First-principles data

TaWS4 (P1) by HSE06+D3(BJ) => density of states within about 0.4 eV of the Fermi level 0.298 states/eV per atom
VTi2SiC4 (P3m1) by DFT-PBEsol => energy of formation -0.05 eV per atom
MgCdHg3S5 (R3m) by BEEF-vdW => volume 26.6 Å³ per atom
SnH (R-3m) by DFT (LDA) => volume 17.8 Å³ per atom
Sr3PCl3 (Pm-3m) by PBEsol+D3(BJ)+SOC => mean electron mass 0.44 electron masses
ReFePd (P3m1), on the lattice of ReFeNi by HLE17 => density of states within about 0.2 eV of the Fermi level 0.999 states/eV per atom, mean Fermi velocity 3.704 10⁵ m/s
TaP (I41md), +0.8% biaxial strain in the (001) plane by DFT (r2SCAN) => lowest optical phonon at the zone centre (negative if imaginary) 140.5 cm⁻¹
Rb2Na2TiSe4 (C222) by DFT (LDA) => energy of formation -1.15 eV per atom
TaTiMo2 (C2/m), on the lattice of TaWMo2 by DFT (r2SCAN) => resistivity at 300 K 17.2 μΩ cm
AgSn4 (I4/mmm) by DFT (r2SCAN) => energy of formation 0.21 eV per atom
In2AlNSb2 (P3m1), at 6 GPa by hybrid DFT (HSE06) => calculated band gap 0.00 eV
TaRuAl (Imma) by DFT-PBEsol => volume 15.0 Å³ per atom